In17RuWMo2O36 [P1] | r²SCAN | E_f: -1.84 eV/atom